1. La$_3$Te$_2$S [P$\bar{3}$m1]: r²SCAN+rVV10 shear modulus 31 GPa, Young's modulus 80 GPa
2. yttrium zinc oxide Y$_2$ZnO$_4$ [C2/m]: DFT (r2SCAN) density 5.18 g/cm³, energy above competing phases 63 meV/atom, cohesive energy 6.18 eV/atom
3. silver magnesium gallium selenide AgMg$_2$GaSe$_4$ [I$\bar{4}$2m]: hybrid DFT (HSE06) magnetic moment 0.0 μB/atom
4. LiCu$_{15}$Ga$_{16}$Te$_{16}$S$_{16}$ [P1]: r²SCANh volume 23 Å³/atom
5. Ag$_8$In$_7$NbTe$_8$Se$_8$ (001) [C2]: r²SCAN+rVV10 surface energy 0.5 J/m2
6. kononovite (NaMg(SO$_4$)F): DFT (r2SCAN) volume 11 Å³/atom
7. ZrCoZn [Imma]: DFT (r2SCAN) volume 15 Å³/atom
8. cesium gadolinium copper sulfide CsGd$_2$CuS$_4$ [Cmcm]: hybrid DFT (HSE06) computed least direct gap 2.00 eV